C6H13ClN2 in Cmc21, at 3 GPa by HSE06+D3(BJ) -> CBM effective mass 1.06 m_0